Simulation summary

orthorhombic Ti2NbN3 in Immm, biaxial ε∥ = -2%, (100) plane / GGA-PBE / average DOS within approximately ±0.2 eV of the Fermi level: 0.415 states/eV per atom / strain energy: 14.72 meV per atom / avg. in-plane stress (+ = tension): -11.65 GPa
trigonal TaWSe3Te in P3m1 / MS2 / average DOS within approximately ±0.2 eV of the Fermi level: 0.596 states/eV per atom